CuGaTeS (I212121)
functional: HSE06
calculated band gap: 1.35 eV

ThFe2SiC (Cmcm), no spin
functional: r2SCAN+rVV10
calculated band gap: 0.00 eV

wurtzite ZnSe (P63mc)
functional: HSE06
calculated band gap: 2.51 eV
experimental value: band gap = 2.8 eV (wurtzite, 0 K, direct)

LaPrAl (P63/mmc)
functional: r²SCAN
remark: 4f levels left out
calculated band gap: 0.00 eV

wolframite-type zinc tungstate
functional: HSE06
calculated band gap: 4.52 eV

Sn3SrO4 (P-62c)
functional: HSE06
calculated band gap: 2.35 eV

In8Zn8SbP7S8 (P1)
functional: HSE06
calculated band gap: 1.40 eV

ordered Ga0.875Al0.125P (F-43m)
functional: DD-r2SCANH with spin-orbit coupling
calculated band gap: 2.36 eV

Ga4MnO8 (C2/m)
functional: HSE06
calculated band gap: 3.30 eV

ordered CdTe0.5Se0.25S0.25 (I-42m)
functional: r2SCAN+rVV10
calculated band gap: 0.93 eV

BaAs2 (Pc)
functional: HSE06
calculated band gap: 0.88 eV

monoclinic potassium hexabromostannate
functional: HSE06
calculated band gap: 2.90 eV

ScNi (Pm-3m)
functional: r2SCAN+rVV10
calculated band gap: 0.00 eV

Au8Ag7LiF32 (I422)
functional: PBE0
calculated band gap: 4.21 eV

ordered BaHf0.1875Zr0.0625Ti0.75O3 (I4mm)
functional: HSEsol
calculated band gap: 3.61 eV

InCuGeTe4 (I-4)
functional: HSE06
calculated band gap: 1.03 eV